TlEuCl3 (Cmcm) / r2SCAN+rVV10 / ΔHf -2.15 eV/atom
indium selenide (In3Se) (Cmmm) / r2SCAN+rVV10 / DOS at the Fermi level 0.38 per eV per atom
intermetallic Ca8In2Sn (C2/m) / r2SCAN meta-GGA / Sn 5p orbital occupancy per atom 4.4 / DOS-weighted average of E − EF over occupied Sn 5p states -2.00 eV
sodium strontium bismuth selenide (NaSrBiSe3) (P21/m) / r2SCAN+rVV10 / electron effective mass for density of states calculations 0.52 m₀ / electron effective density of states (Nc) at 300 K 9.5e+18 per cm³ / energy separation to the next conduction band 0.24 eV / hole effective mass mp* 1.6 m₀ / density-of-states mass md* for holes 2.6 m₀ / 300 K effective density of valence-band states NV 1e+20 per cm³
PbPdTeO6 (P-31c) / r2SCAN + SOC / energy separation of the spin-split valence bands 0.00 meV / linear-in-k valence-band spin-splitting parameter 0.00 eV Å / spin-orbit-induced spin splitting in the conduction band 0.00 meV / conduction-band spin-splitting coefficient α 0.00 eV Å
CdScIO6 (P-31c) / r2SCAN shifted to the HSE06 gap / n∞ 1.93 / high-frequency dielectric constant 3.73 / n(589 nm) 1.97 / static electronic birefringence 0.087 / Δn(589 nm) 0.091 / Abbe number Vd 34
intermetallic Mg3Rh2Ga3 (Cmcm) / r2SCAN meta-GGA / imaginary part of the dielectric constant due to interband transitions at 3 eV 15 / imaginary part of the dielectric constant due to interband transitions at 5 eV 6.5
Na3Ag2Sn4 (C2/m), 119Sn Mössbauer spectrum / r2SCAN meta-GGA / mean IS (vs. CaSnO3 or SnO2) 2.09 mm/s